We ran LAK on a sheet of 1T-HfS2 in P-3m1 (4 layers) and found that its electron affinity is 5.11 eV.
When the (10-10) facet of silver monochloride (AgCl) in P63mc, #186 (7.3-Å-thick slab) is calculated with DFT-PBEsol, the ionization energy is 6.16 eV. Measurements on AgCl (Fm-3m) find an ionisation energy of 7.55 eV (UPS).
We ran DFT-PBE on the (100) facet of intermetallic InAl6 in C2/m, #12 (9.4-Å-thick slab) and found that its density of states within about 0.2 eV of the Fermi level is 0.512 states/eV per atom.
We ran PBE+D3(BJ) on GaAlO3 (gallium aluminum oxide) in R-3, #148 and found that its volume is 9.3 Å³ per atom.
When the (100) facet of MgZn3S4 (magnesium zinc sulfide) in Pmn21, #31 (5.7-Å-thick slab) is calculated with PBE+D3(BJ), the electron affinity is 2.71 eV.
We ran DFT-r2SCAN on a silicon-for-antimony substitution in Ca4In4SbAs3 in R3m, #160 (1/4 substitution) (remark: doubtful) and found that its substitution energy is 1.39 eV.
When a gallium-for-germanium substitution (site 5 of 9) in SnGe9 (tin germanide) in Cm, #8 (1/27 substitution) is calculated with DFT-PBEsol, the lattice constant a is 7.049 Å, the lattice constant b is 4.070 Å, the lattice constant c is 16.87 Å, the mean distance from the doped site to its 4 nearest neighbours is 2.452 Å and the change in volume per atom is -0.197 %.
We ran DFT-r2SCAN on a neutral Cu interstitial in zinc-blende InP in F-43m (32-atom cell) and found that its theoretical widest gap near the Fermi level is 0.876 eV and its theoretical gap between filled and empty levels is 0.000 eV. As measured, undoped InP (sphalerite, F-43m) has a band gap of 1.3 eV.
We ran DFT-PBE on the (110) facet of SnGe (tin germanide) in F-43m, #216 (4.3 Å film with H-terminated surfaces) and found that its ionization energy is 5.01 eV.
When the (010) facet of RuNiSi2 (ruthenium nickel silicide) in Pmn21, #31 (16.4-Å-thick slab) is calculated with DFT-PBE, the mean distance to the nearest neighbour is 2.342 Å, the distance between the film's outermost nuclei is 15.27 Å and the shortest distance between two atoms is 2.283 Å.
When an iodine-for-tellurium substitution in MgZn3S3Te in P3m1, #156 (1/4 substitution) is calculated with DFT (LDA) (remark: doubtful: it includes the strain energy of another functional's geometry), the substitution energy is 0.46 eV.
We ran PET-OMat-S (machine-learned potential) on GaAlAs2 in Pmn21 and found that its volume is 23.7 Å³ per atom.